Calculated properties

[DFT-HSE06] MnIr2Al4 [No. 71]: calculated band-gap energy = 0.00 eV
[r2SCAN+rVV10] Cs2ZrO3 [No. 67]: cell volume per atom = 25.5 Å^3/atom
[DFT-r2SCAN] Sc8InSe6S6 [Pm]: shear modulus = 31 GPa, elastic modulus = 75 GPa
[DFT-r2SCAN] perovskite RbCaH3: net magnetic moment μ = 0.00 Bohr magnetons per atom
[DFT-r2SCAN] Ti3O4 [No. 139]: net magnetic moment μ = 0.00 Bohr magnetons per atom
[DFT-r2SCAN] Sr32RhSn16 [No. 107] (remark: the magnetic order is undecided): net magnetic moment μ = 0.02 Bohr magnetons per atom
[DFT-HSE06] Mg2AuO2Cl [No. 166]: calculated smallest direct gap = 3.35 eV, calculated band gap in the presence of spin-orbit coupling = 3.08 eV
[the study of adsorption in the RPA (on RPBE's orbitals and r2SCAN's structures)] TiInB(0001) [No. 187], sites: 1: CO adsorption energy E_ads calculated within the random-phase approximation (RPA) = -0.05 eV
[r2SCAN+rVV10] Cs2Sc5Cu6Sn6 [No. 156]: weighted surface energy of the Wulff shape = 0.34 J/m^2, area fraction of the dominant facet family in the Wulff shape = 79 %, Wulff shape flatness = 7.27, elongation of the Wulff shape = 1, sphericity Ψ of the equilibrium particle shape = 0.52, formation energy of a 5 nm nanoparticle = -0.369 eV atom⁻¹
[rev-vdW-DF2] GaO [No. 166]: ρ = 5.40 g/cm³, decomposition energy ΔEd (compound minus competing phases) = 146 meV per atom
[DFT-r2SCAN] Na3CaOF3 [No. 221]: ΔEf = -2.76 eV atom⁻¹
[DFT-r2SCAN] Nb2CoAl3 [P4332]: cell volume per atom = 14.7 Å^3/atom
[DFT-HSE06] AuTi2(PO4)3 [No. 167] (remark: with spin-orbit coupling): decomposition energy ΔEd (compound minus competing phases) = 52 meV per atom
[DFT-r2SCAN] Ca6Mg23 [No. 225]: cell volume per atom = 26.6 Å^3/atom
[DFT-HSE06] AsI3 [No. 148]: calculated smallest direct gap = 2.89 eV
[DFT-r2SCAN] Ag2GeO3 [No. 19]: ΔEf = -0.98 eV atom⁻¹
[DFT-r2SCAN] V2Ga [No. 129]: cell volume per atom = 14.5 Å^3/atom
[DFT-r2SCAN] Fe3CoB8 [No. 6]: maximum local moment m_max = 0.61 Bohr magnetons, spontaneous magnetization = 0.14 T, abs(P(EF)) = 93 %, FM stabilisation energy against the most favourable competing order = 13 meV per magnetic atom
[DFT-r2SCAN] BeSi2C2(01-11) [No. 156]: surface formation energy = 1.87 J/m^2
[DFT-r2SCAN] KZr2TiN4 [No. 166]: ρ = 5.22 g/cm³, decomposition energy ΔEd (compound minus competing phases) = 80 meV per atom, atomization energy per atom = 6.07 eV atom⁻¹, density of states at the Fermi energy = 0.29 per eV per atom
[DFT-PBEsol] Ti7S8 [Amm2]: elastic modulus = 210 GPa
[HSE06+D3] chalcopyrite BeSiSb2: calculated band-gap energy = 0.83 eV
[DFT-r2SCAN] Cr4C3 [No. 65]: ΔEf = 0.07 eV atom⁻¹
[DFT-r2SCAN] NiW2O6 [No. 136]: shear modulus = 119 GPa, elastic modulus = 304 GPa
[r2SCAN+rVV10] ordered Ge0.125Si0.875 [No. 215]: net magnetic moment μ = 0.00 Bohr magnetons per atom
[r2SCAN+rVV10] RaAg2GeS4 [I222]: bulk elastic modulus = 43 GPa
[DFT-r2SCAN] Tl2WO4 [No. 2]: ΔEf = -1.76 eV atom⁻¹ [experiment: Tl2WO4 (phase not stated): formation enthalpy -1159 kJ/mol (298 K)]
[r2SCAN+rVV10] Ti2Nb4Hg4Al2C3 [R-3m]: cell volume per atom = 15.9 Å^3/atom
[DFT-r2SCAN] Zn2As2O7 [C2/c]: electronic part of the relative permittivity at the r²SCAN level = 3.37
[evGW0] 2H-SiC [No. 186]: calculated band-gap energy = 3.58 eV [experiment: band gap 3.35 eV (2H, indirect)]
[DFT-r2SCAN] ThTi2O6(10-11) [No. 162]: ionization potential = 7.11 eV
[r2SCAN+rVV10] InTi3S6(001) [No. 12]: work function φ = 4.39 eV